Q: What does HSE06 ΔSCF on r2SCAN+rVV10 geometries give for a C atom (in C8H21HfO4; bonded to 2 H, O and C; C-O 1.45 Å, C-C 1.51 Å) of reacted Hf(OEt)4 (turned into C8H21HfO4 (with H from the slab, on O)) on low-cristobalite SiO$_2$ (101) facet terminated by single silanols at 4.9/nm² (θ = 0.61 nm⁻²) (remark: its lab check passed, but had no case like this; other products may be lower)?
A: The C 1s BE (vs. E$_{vac}$ of the adsorbate-free surface, one-point calibration to experiment) is 292.20 eV.